First-principles data

## Ce2Co3Ru [R-3m], (11-20) surface, slab: large
learned potential, on a structure that it relaxed and DFT didn't results
E_ads of H2O (MLIP energy and geometry, no DFT relaxation): -0.93 eV
E_ads of NH3 (MLIP energy and geometry, no DFT relaxation): -0.90 eV
MLIP adsorption energy difference (H2O minus NH3) on an MLIP-relaxed structure without DFT relaxation: -0.025 eV

## Co2PS3 [#4], (0 0 1) slab, slab: large
learned potential, on a structure that it relaxed and DFT didn't results
E_ads of H2O (MLIP energy and geometry, no DFT relaxation): -0.74 eV
E_ads of NH3 (MLIP energy and geometry, no DFT relaxation): -1.24 eV
MLIP adsorption energy difference (H2O minus NH3) on an MLIP-relaxed structure without DFT relaxation: 0.497 eV